Calculations on PbSnO3 [I4/mcm] (+0.75% biaxial strain in the (001) plane) with rMS-RPBEl yield an energy relative to the unstrained cell of 0.857 meV/atom and a mean in-plane stress, positive in tension of 1.792 GPa.
With MS0, we obtain for monoclinic intermetallic LuAu₄ [C2/m] a density of states within about 0.4 eV of the Fermi level of 0.237 states/eV per atom.